Formula	Symmetry	Case	Theory	Remark	Energy to form one repeat length of step edge [meV]	Step formation energy β per unit length [meV/Å]
Mo	Im-3m, cubic	step along [010] on the (100) surface, unreconstructed, one layer high, from the vicinal (701) surface with terraces 10.9 Å wide	r2SCAN+rVV10 on rescaled PBEsol geometries	this method missed its lab check; not converged with the slab's thickness or the k-mesh	14	4.6